{"formula": "MoF6(a) → MoF5(a) + F(a) on the Si-terminated (110) face of Mo3Si", "xc": "rev-vdW-DF2", "remark": "the barrier may be too low, as DFT didn't follow the whole path", "TS Mo···F distance (bond cleavage) [angstrom]": 2.58, "ν‡ (magnitude of the imaginary frequency, fixed slab) [1/cm]": 42, "total net Bader charge of the adsorbed species in the TS geometry [e]": -1.75, "ZPE correction to Ea,fwd [eV]": 0.03}
{"formula": "an O vacancy near the interface of amorphous HfO2 on amorphous InGaZn4O7", "case": "0.9 Å into the amorphous InGaZn4O7 from interface 2, total charge 0, reaction: the O vacancy + H2 → 2 H on its cations", "xc": "RPBE", "remark": "one path at one site in one model; more than one step, with one saddle converged; not checked against measurements", "ETS − EIS [eV]": 0.35, "reverse barrier [eV]": 0.52}
{"formula": "marcasite-type nickel diantimonide", "case": "crystal structure from r2SCAN, cell edges c, a, b in order of increasing length", "xc": "r2SCAN + spin-orbit coupling + Boltzmann transport with a constant mean free path", "remark": "the same calculation in r2SCAN missed its lab check; the mean Hall coefficient's sign depends on the scattering that is assumed", "ordinary low-field Hall coefficient RH for B ∥ a at 295 K (negative for electrons) [×10⁻¹⁰ m³/C]": -1.45, "ordinary RH at 295 K (H ∥ b, low-field limit, negative if electron-like) [×10⁻¹⁰ m³/C]": 0.247, "low-field ordinary Hall coefficient RH at 295 K for B ∥ c [×10⁻¹⁰ m³/C]": -2.31, "direction-averaged ordinary low-field Hall coefficient RH at 295 K (negative for electrons) [×10⁻¹⁰ m³/C]": -1.17}
{"formula": "dissociative attachment process e + GeF4(OH2) → F⁻ + GeF3(OH2) in the gas phase", "xc": "r2SCAN-D4//ωB97X-D3(BJ)", "remark": "not checked against measurements", "thermochemical threshold at 0 K [eV]": 1.82}
{"formula": "InGaZnO4", "sg": "P2/m", "case": "Si on Ga's site next to a vacancy of O, with its cations ordered, on the O site with 2 Ga + 2 Zn neighbours at a mean 1.99 Å, net spin 1 μB at charge +2 and 0 μB at charge +1, in a metastable form at charge +2", "xc": "hybrid DFT (HSE06)", "remark": "one charge is never the lowest (negative U); the pair isn't bound at some charges", "mass-weighted lattice relaxation ΔQ between the +2 and +1 charge states [amu^½ Å]": 4.98, "maximum ionic displacement between the +2 and +1 charge states [angstrom]": 0.30}
{"formula": "amorphous 1:1:2 indium-gallium-zinc oxide", "case": "O atom (bonded to 3 In and 1 Ga; 2.96 Å from the defect) at an O vacancy holding one H (charge +1; as H on metal; the missing O was bonded to 3 In and 1 Zn; nearest metals Zn at 1.9 Å, In at 2.2 Å, In at 2.3 Å, In at 2.7 Å and Zn at 3.6 Å)", "xc": "HSE06 on r2SCAN geometries", "remark": "such values missed their lab check; a learned potential made the glass; includes a lasting rearrangement of the glass", "¹⁷O quadrupole coupling constant (C_Q) [MHz]": 2.09}
{"formula": "Nb5Se4", "sg": "I4/m", "case": "cell and coordinates from the r²SCAN meta-GGA", "xc": "r2SCAN + spin-orbit coupling + Boltzmann transport with a constant mean free path", "remark": "the same calculation in r2SCAN missed its lab check", "effective carrier density derived from the magnitude of the averaged Hall coefficient at 295 K [×10²² cm⁻³]": 2.13, "Hall mobility per nm of mean free path at 295 K [cm2/V·s]": 1.37}
{"formula": "InNiY", "sg": "P-62m", "case": "cell and coordinates from the r²SCAN meta-GGA", "xc": "r2SCAN + spin-orbit coupling", "ρ₀λ product along a (constant mean free path approximation) [×10⁻¹⁶ Ω m²]": 19.5, "c-axis ρ₀λ figure of merit in the constant-mean-free-path approximation [×10⁻¹⁶ Ω m²]": 9.33, "ρλ product (constant mean free path, from the direction-averaged conductivity) [×10⁻¹⁶ Ω m²]": 14.3}